First-principles data

According to r²SCAN, PdNiSi2 in Pmn2_1, #31 (remark: doubtful) has a density of states within about 0.2 eV of the Fermi level of 0.242 states/eV per atom.
According to LDA, the (11-20) facet of RuIrSi4 in R-3m, #166 (slab thickness = 7.7 Å) has a density of states within about 0.2 eV of the Fermi level of 0.483 states/eV per atom.
According to LDA, the (010) facet of ordered WGe0.5Si1.5 in Cmmm, #65 (slab thickness = 11.9 Å) has a density of states within about 0.2 eV of the Fermi level of 0.495 states/eV per atom.
According to LDA, a (111)-cut slab of Ta (approx. thickness 10 Å, Nb instead of the outermost Ta) has a density of states within about 0.2 eV of the Fermi level of 1.219 states/eV per atom.
At the PBE level, the (001) facet of orthorhombic MoB (slab thickness = 6.1 Å) shows a density of states within about 0.2 eV of the Fermi level of 0.667 states/eV per atom.
At the PBE level, the (11-20) surface of Ti2CN in R-3m (9.1 Å film) shows a density of states within about 0.2 eV of the Fermi level of 0.456 states/eV per atom.
According to WC, the (010) surface of RhPtO4 in Cmmm (12.8 Å film) has a density of states within about 0.2 eV of the Fermi level of 0.612 states/eV per atom.
At the PBEsol level, a (111) film of Ni3Pd (about 8 Å thick, with Cu for the outermost Ni) shows a density of states within about 0.2 eV of the Fermi level of 1.271 states/eV per atom, a spin polarisation near the Fermi level of -70.40 % and a largest spin moment on one atom of 0.645 μB.
At the PBEsol level, ZrV2N3 in P-3m1, #164 shows a density of states within about 0.2 eV of the Fermi level of 0.683 states/eV per atom.
According to PBEsol, a (110)-cut slab of YCu (~7 Å thick) has a density of states within about 0.2 eV of the Fermi level of 0.894 states/eV per atom.
According to PBE, the (110) facet of Li2PtSb in F-43m, #216 (slab thickness = 6.7 Å) has a density of states within about 0.2 eV of the Fermi level of 0.561 states/eV per atom.
At the PBE level, the (11-20) facet of TaNbCN in R3m, #160 (slab thickness = 4.7 Å) shows a density of states within about 0.2 eV of the Fermi level of 0.604 states/eV per atom.
At the r²SCAN level, the (0001) facet of ordered W0.25Mo0.75 in R-3m, #166 (slab thickness = 5.5 Å) shows a density of states within about 0.2 eV of the Fermi level of 0.965 states/eV per atom.
At the PBE level, the (010) facet of ordered Zr0.5Ti0.5N in Pmmn, #59 (slab thickness = 4.5 Å) shows a density of states within about 0.2 eV of the Fermi level of 0.508 states/eV per atom.
According to LDA, the (010) facet of CSi2 in C2/m, #12 (slab thickness = 9.7 Å) has a density of states within about 0.2 eV of the Fermi level of 0.232 states/eV per atom.
At the LDA level, YRh2Si2 in I4/mmm, #139 shows a density of states within about 0.2 eV of the Fermi level of 0.459 states/eV per atom.
At the rev-vdW-DF2 level, WMo3C4 in Imm2 shows a density of states within about 0.2 eV of the Fermi level of 0.193 states/eV per atom.
According to PBEsol, the (110) facet of IrPd in P4/mmm, #123 (slab thickness = 3.9 Å) has a density of states within about 0.2 eV of the Fermi level of 1.824 states/eV per atom.
At the PBEsol level, a (110)-cut slab of NiPt (approximately 8 Å thick, {100} in cubic notation) shows a density of states within about 0.2 eV of the Fermi level of 1.647 states/eV per atom, a spin polarisation near the Fermi level of -44.01 % and a largest spin moment on one atom of 0.742 μB.
At the vdW-DF-cx level, Si3CSn2 in Imm2, #44 shows a density of states within about 0.2 eV of the Fermi level of 0.130 states/eV per atom.
At the PBE level, RuNiAl3 in I4mm, #107 shows a density of states within about 0.2 eV of the Fermi level of 0.322 states/eV per atom.
At the LDA+SOC level, rutile WO2 shows a density of states within about 0.2 eV of the Fermi level of 0.274 states/eV per atom.
At the PBEsol level, the (010) facet of WNbO4 in Cmmm, #65 (slab thickness = 14.1 Å) shows a density of states within about 0.2 eV of the Fermi level of 0.460 states/eV per atom.
At the PBEsol level, the (100) facet of D022 NbPd3 (slab thickness = 3.9 Å) shows a density of states within about 0.2 eV of the Fermi level of 1.180 states/eV per atom.